PET-MAD-S 1.6 (machine-learned potential) predicts that TiRuCu4 in F-43m has a Hill shear modulus of 85.82 GPa, a polycrystalline Young's modulus (Hill) of 220.5 GPa, a single-crystal elastic constant C11 of 298.8 GPa, a single-crystal elastic constant C12 of 106.9 GPa, a single-crystal elastic constant C44 of 79.64 GPa and a νH of 0.285. MACE-MPA-0 (machine-learned potential) predicts that AgCdAsS4 in I-4 has a Hill shear modulus of 14.18 GPa, a polycrystalline Young's modulus (Hill) of 35.64 GPa, a single-crystal elastic constant C11 of 42.25 GPa, a single-crystal elastic constant C12 of 20.40 GPa, a single-crystal elastic constant C13 of 16.92 GPa and a single-crystal elastic constant C33 of 30.70 GPa. PET-OMAD-S (machine-learned potential) predicts that CuNbAl2 in P4/mmm has a Hill shear modulus of 82.42 GPa, a polycrystalline Young's modulus (Hill) of 204.7 GPa, a single-crystal elastic constant C11 of 218.4 GPa, a single-crystal elastic constant C12 of 94.48 GPa, a single-crystal elastic constant C13 of 79.55 GPa and a single-crystal elastic constant C33 of 243.9 GPa. GGA-PBEsol predicts that In7As2Sb5 in R3m has a Hill shear modulus of 21.07 GPa, a polycrystalline Young's modulus (Hill) of 54.75 GPa, a single-crystal elastic constant C11 of 77.05 GPa, a single-crystal elastic constant C12 of 32.12 GPa, a single-crystal elastic constant C13 of 26.68 GPa and a single-crystal elastic constant C33 of 83.96 GPa. PET-MAD-S 1.6 (machine-learned potential) gives CdPb2SSe2 in Cmc21 a Hill shear modulus of 13.53 GPa, a polycrystalline Young's modulus (Hill) of 33.80 GPa, a highest Γ-point phonon frequency of the simulation cell of 252.6 cm-1, a νH of 0.249, a polycrystalline longitudinal sound velocity of 2.400 km s⁻¹ and a vt (polycrystal) of 1.388 km s⁻¹. SOGGA predicts that Cd2Hg4STe5 in P3m1 has a Hill shear modulus of 13.70 GPa, a polycrystalline Young's modulus (Hill) of 37.29 GPa, a single-crystal elastic constant C11 of 66.98 GPa, a single-crystal elastic constant C12 of 35.11 GPa, a single-crystal elastic constant C13 of 30.93 GPa and a single-crystal elastic constant C33 of 73.33 GPa. PET-OMAD-S (machine-learned potential) gives ScYN2 in P4/nmm a Hill shear modulus of 136.4 GPa, a polycrystalline Young's modulus (Hill) of 325.6 GPa, a single-crystal elastic constant C11 of 358.7 GPa, a single-crystal elastic constant C12 of 89.30 GPa, a single-crystal elastic constant C13 of 82.63 GPa and a single-crystal elastic constant C33 of 366.8 GPa. PET-OMAD-S (machine-learned potential) predicts that BaRhSi2 in R-3m has a Hill shear modulus of 35.29 GPa, a polycrystalline Young's modulus (Hill) of 92.73 GPa, a single-crystal elastic constant C11 of 162.7 GPa, a single-crystal elastic constant C12 of 109.0 GPa, a single-crystal elastic constant C13 of 34.26 GPa and a single-crystal elastic constant C33 of 111.4 GPa. LDA predicts that In3GaSbPAs2 in Cm has a Hill shear modulus of 28.38 GPa, a polycrystalline Young's modulus (Hill) of 73.45 GPa, a highest Γ-point phonon frequency of the simulation cell of 317.7 cm-1, a νH of 0.294, a hardness (Vickers, empirical estimate) of 4.286 GPa and a polycrystalline longitudinal sound velocity of 4.197 km s⁻¹. SevenNet-0 (machine-learned potential) gives In4AlBi5 in I-4 a Hill shear modulus of 10.27 GPa, a polycrystalline Young's modulus (Hill) of 27.82 GPa, a single-crystal elastic constant C11 of 43.81 GPa, a single-crystal elastic constant C12 of 24.96 GPa, a single-crystal elastic constant C13 of 26.59 GPa and a single-crystal elastic constant C33 of 41.86 GPa. PET-MAD-S 1.6 (machine-learned potential) predicts that Li2ZnSnS3Se in P1 has a Hill shear modulus of 19.98 GPa, a polycrystalline Young's modulus (Hill) of 51.51 GPa, a νH of 0.289, a polycrystalline longitudinal sound velocity of 4.390 km s⁻¹, a vt (polycrystal) of 2.392 km s⁻¹ and a Debye temperature ΘD from the average sound velocity of 282.7 K. EAM (force field) gives Ti3Ni2Au3 in P-62m (remark: doubtful: it relaxed to a cell whose proportions differ from the given one's by over 8%) a Hill shear modulus of 34.41 GPa, a polycrystalline Young's modulus (Hill) of 94.46 GPa, a single-crystal elastic constant C11 of 166.6 GPa, a single-crystal elastic constant C12 of 106.6 GPa, a single-crystal elastic constant C13 of 104.3 GPa and a single-crystal elastic constant C33 of 151.1 GPa. PET-OMat-S (machine-learned potential) gives VNb2Pt in P42/mmc a Hill shear modulus of 89.12 GPa, a polycrystalline Young's modulus (Hill) of 233.5 GPa, a single-crystal elastic constant C11 of 397.2 GPa, a single-crystal elastic constant C12 of 113.8 GPa, a single-crystal elastic constant C13 of 107.3 GPa and a single-crystal elastic constant C33 of 393.9 GPa. PET-OMat-S+D3(BJ) (machine-learned potential) gives Mg2GeO4 (magnesium orthogermanate) in P-3m1 a Hill shear modulus of 63.99 GPa, a polycrystalline Young's modulus (Hill) of 161.8 GPa, a single-crystal elastic constant C11 of 171.4 GPa, a single-crystal elastic constant C12 of 76.90 GPa, a single-crystal elastic constant C13 of 58.66 GPa and a single-crystal elastic constant C33 of 324.6 GPa. In experiments on Mg2GeO4 (spinel, Fd-3m), the shear modulus is 110 GPa (single crystal, 298 K). PET-OMAD-S (machine-learned potential) gives MoPt in Pmma a Hill shear modulus of 141.7 GPa, a polycrystalline Young's modulus (Hill) of 365.2 GPa, a νH of 0.288, a polycrystalline longitudinal sound velocity of 5.414 km s⁻¹, a vt (polycrystal) of 2.952 km s⁻¹ and a Debye temperature ΘD from the average sound velocity of 398.7 K. GGA-PBEsol gives CaRh3Sn2 in P6mm a Hill shear modulus of 63.41 GPa, a polycrystalline Young's modulus (Hill) of 161.8 GPa, a single-crystal elastic constant C11 of 182.5 GPa, a single-crystal elastic constant C12 of 63.77 GPa, a single-crystal elastic constant C13 of 91.38 GPa and a single-crystal elastic constant C33 of 246.6 GPa. MACE-MPA-0+D3(BJ) (machine-learned potential) predicts that SrCaBi4O8 in Cm has a Hill shear modulus of 19.46 GPa, a polycrystalline Young's modulus (Hill) of 48.92 GPa, a highest Γ-point phonon frequency of the simulation cell of 652.6 cm-1, a mixing energy relative to SrBi2O4 and CaBi2O4 in the C2/m structure of 4.802 meV atom⁻¹ and a νH of 0.257. optB88-vdW gives BaSrAsI in R3m a Hill shear modulus of 17.02 GPa, a polycrystalline Young's modulus (Hill) of 42.55 GPa, a single-crystal elastic constant C11 of 54.20 GPa, a single-crystal elastic constant C12 of 15.81 GPa and a single-crystal elastic constant C13 of 18.30 GPa. MACE-MPA-0 (machine-learned potential) predicts that Ba3Zn3AsP2H3 in R3 has a Hill shear modulus of 32.15 GPa, a polycrystalline Young's modulus (Hill) of 79.67 GPa, a single-crystal elastic constant C11 of 104.1 GPa, a single-crystal elastic constant C12 of 40.49 GPa, a single-crystal elastic constant C13 of 27.03 GPa and a single-crystal elastic constant C33 of 72.01 GPa. PET-OMAD-S (machine-learned potential) predicts that half-Heusler HfPtGe has a Hill shear modulus of 58.56 GPa, a polycrystalline Young's modulus (Hill) of 156.3 GPa, a single-crystal elastic constant C11 of 212.7 GPa, a single-crystal elastic constant C12 of 129.2 GPa, a single-crystal elastic constant C44 of 73.49 GPa and a νH of 0.334. PET-OMAD-S (machine-learned potential) gives NaCl-type indium monotelluride a Hill shear modulus of 17.02 GPa, a polycrystalline Young's modulus (Hill) of 45.37 GPa, a single-crystal elastic constant C11 of 77.61 GPa, a single-crystal elastic constant C12 of 29.16 GPa, a single-crystal elastic constant C44 of 13.39 GPa and a νH of 0.333. PET-OMat-S (machine-learned potential) gives Mg4Mn4Sn2SiGe in Imm2 a Hill shear modulus of 34.31 GPa, a polycrystalline Young's modulus (Hill) of 87.59 GPa, a highest Γ-point phonon frequency of the simulation cell of 311.9 cm-1, a mixing energy relative to Mg4Mn4Si3Ge and Mg4Mn4Sn3Ge in the I4mm structure of 22.12 meV atom⁻¹, a νH of 0.277 and a polycrystalline longitudinal sound velocity of 4.672 km s⁻¹. PET-OMat-S (machine-learned potential) predicts that In3Al2PSb4 in R3m has a Hill shear modulus of 21.58 GPa, a polycrystalline Young's modulus (Hill) of 55.62 GPa, a single-crystal elastic constant C11 of 75.95 GPa, a single-crystal elastic constant C12 of 29.71 GPa, a single-crystal elastic constant C13 of 24.25 GPa and a single-crystal elastic constant C33 of 86.34 GPa. SevenNet-0 (machine-learned potential) gives Sc2TiInO in P4/mmm (remark: doubtful: it relaxed to a cell whose proportions differ from the given one's by over 8%) a Hill shear modulus of 35.15 GPa, a polycrystalline Young's modulus (Hill) of 94.11 GPa, a single-crystal elastic constant C11 of 157.1 GPa, a single-crystal elastic constant C12 of 55.52 GPa, a single-crystal elastic constant C13 of 70.57 GPa and a single-crystal elastic constant C33 of 170.2 GPa.